* a single Co adatom on Ir(100): RPBE (remark: the same calculation in r2SCAN+rVV10 missed its lab check on barriers) hopping diffusion barrier in the easiest direction 0.839 eV, barrier for exchange with a surface atom 1.155 eV
* Al(111) (clean surface), C atom (bonded to 2 H, C and S) of intact adsorbed EtSH, adsorbed at an areal density of 0.91/nm²: PBEsol ΔSCF on r2SCAN+rVV10 geometries (remark: not checked against measurements) core-level C 1s binding-energy shift (relative to C bonded to 2 H, C and S in gaseous EtSH, after adding the adsorbate-free surface's work function) -1.66 eV
* gas-phase TaCl5 + SiH3 abstraction product complex before separation into TaCl4 and SiH3Cl, total electron spin 1/2: PBE0-D3(BJ)//ωB97X-D3(BJ) (remark: not checked against measurements; strong spin-orbit coupling is left out) enthalpy at 298 K relative to the separated reactants -114.3 kJ/mol
* aqueous [TaO(C2H4NO2)(OH)2(H2O)], octahedral, singlet, ligand bound by 1 amine N and 1 carboxyl O; ligand, in any protonation state: glycinate: B3LYP-D4/C-PCM with 12 explicit outer waters mean bond length from Ta to the ligand's carboxyl O 2.089 Å, mean bond length from Ta to the ligand's amine N 2.313 Å, mean bond length from Ta to oxo 1.799 Å, mean bond length from Ta to hydroxide 1.936 Å, mean bond length from Ta to water 2.303 Å, number of hydrogen bonds donated to the outer waters 4
* diamond cubic Si (space group Fd-3m), interstitial Au, charge 0, spin 1/2, about Td symmetry, nucleus: Si with 4 Si at 2.35 to 2.44 Å and 1 Au at 2.77 Å, 2.77 Å from the atom with the most spin, mean of 6 alike: PBEsol on HSE06 geometries (remark: this charge is never the stable one; probably depends on the cell's size) net spin on the atom (in its Voronoi cell) 0.013 electrons
* bare W(110) slab, reaction HfCp(OMe)3 → C8H13HfO3* + H* (by C-H scission; HfCp(OMe)3 = (cyclopentadienyl)trimethoxohafnium) at a full inhibitor layer of acetic acid (bound by AcOH → C2H3O2* + ½ H2; 7.4 per nm²), less one molecule per cell,, surface cell area 1.48 nm²: r2SCAN+rVV10 (remark: not checked against measurements; other bonds change too) reaction energy (from the separated reactants to the adsorbed products) -0.48 eV
* rhodium diselenide (space group Pnma, #62), r2SCAN-relaxed structure, b < c < a: r²SCAN (remark: it has a gap, or nearly one, in some functional, so may be no metal) ballistic conductance per area (across the (001) plane) 0.0543 ×10¹⁵ S/m², ballistic conductance per area (across the (100) plane) 0.0582 ×10¹⁵ S/m², ballistic conductance per area (across the (010) plane) 0.0475 ×10¹⁵ S/m², ballistic conductance per area (across the (110) plane) 0.0477 ×10¹⁵ S/m², ballistic conductance per area (across the (101) plane) 0.0548 ×10¹⁵ S/m², ballistic conductance per area (across the (011) plane) 0.0469 ×10¹⁵ S/m²
* hafnium monosilicide (space group Pnma, #62), V_Hf-V_Si divacancy: r2SCAN + transition-state theory with r2SCAN vibrations (remark: this method missed its lab check on diffusion in compounds) log10 of the defect's own diffusion coefficient in cm²/s at 300 °C (along b) -18.0